monoclinic CsSbO2(010) (space group C2/c), Cs termination above Sb, from the bulk band edges / r2SCAN meta-GGA / ionization potential 3.64 eV